Computed values

HSE predicts that Mg on Si's site next to P on Si's site in alpha-quartz SiO2 [P3221] (charge 0, spin 1/2, about C1 symmetry) (remark: HSE06, which gave the structure, may spread the hole too far) has a sum of Mg atomic spin populations of -0.01 electrons, a sum of O atomic spin populations of 1.01 electrons, a sum of P atomic spin populations of 0.00 electrons and a sum of Si atomic spin populations of -0.01 electrons.
LAK on r²SCAN geometries predicts that an O atom (bonded to 2 In and 2 Zn; to 2 In and 1 Zn without the defect; 3.33 Å from the defect) at an O vacancy (charge +2; the missing O was bonded to 2 In and 1 Ga; nearest metals In at 2.1 Å, In at 2.5 Å, Ga at 2.6 Å, Ga at 3.2 Å and Zn at 3.6 Å) in amorphous InGaZnO4 with a low mass density of 5.53 g cm⁻³ (remark: such values missed their lab check; a learned potential made the glass; includes a lasting rearrangement of the glass) has a C_Q(¹⁷O) of 2.70 MHz.